diamond cubic elemental silicon, Co(i) center, in its lowest form at each charge by r2SCAN (remark: the spin is unsure) -> relaxation volume ΔV_rel of the 0 charge state 5.6 Å³, slope of the defect formation energy versus biaxial strain in the (001) plane (tensile positive) for charge state 0 -43 meV/%, dE_f/dε (uniaxial stress ∥ [110], tensile ε > 0, q = 0) -20 meV/%
polar orthorhombic hafnium dioxide in Pca2_1, Al(Hf)-V(O), in its lowest form at each charge by DD-r2SCAN (remark: not checked against measurements) -> relaxation volume for q = +1, EF at the VBM -0.7 Å³, ΔV_rel (q = +1, EF = EC) 1.1 Å³, dE_f/dε_∥ ((001) biaxial strain, tension positive, charge state +1, EF = E_VBM) 48 meV/%, formation energy change per unit tensile strain under [100] uniaxial stress, q = +1, EF at the valence band maximum -9 meV/%